First-principles data

1. CuErSb2 in P4/nmm: DFT-r2SCAN ε″ (interband, 0.5 eV) 21, ε″ (interband, 0.75 eV) 19, ε″ (interband, 1 eV) 17, ε″ (interband, 1.25 eV) 15, ε″ (interband, 1.5 eV) 16, ε″ (interband, 2 eV) 16
2. AgPt2Y in I4/mmm: DFT-r2SCAN ε″ (interband, 3 eV) 13, ε″ (interband, 5 eV) 7.6
3. Y8SiAs4S3 in R-3m: DFT-r2SCAN ε″ (interband, 3 eV) 8.3, ε″ (interband, 5 eV) 8.2
4. GaCr2V4 in R-3m: DFT-r2SCAN ε″ (interband, 0.5 eV) 57, ε″ (interband, 0.75 eV) 55, ε″ (interband, 1 eV) 46, ε″ (interband, 1.25 eV) 34, ε″ (interband, 1.5 eV) 26, ε″ (interband, 2 eV) 26